Computed values

formula  system  method  remark  result
V_O–S complex near the a-HfO2/a-InGaZnO4 interface  0.0 Å into the amorphous HfO2 from interface 1  DFT (r2SCAN)  one site in one model; one charge is only metastable; the glass itself may hold the carrier; includes a wider rearrangement of the stack; the same calculation in HSE06 missed its lab check  defect level (+4/+3) above E_V of a-InGaZnO4 2.13 eV; defect level (+2/+1) above E_V of a-InGaZnO4 2.14 eV
V_O–S complex near the a-SiO2/a-InGaZnO4 interface  0.8 Å into the amorphous InGaZnO4 from interface 1  HISS  one site in one model; a metastable level in HSE06; the passivant doesn't stay bonded at the defect; includes a wider rearrangement of the stack; an unsure charge correction; its depth differs with its charge; the same calculation in HSE06 missed its lab check  defect level (+5/+4) above E_V of a-InGaZnO4 2.23 eV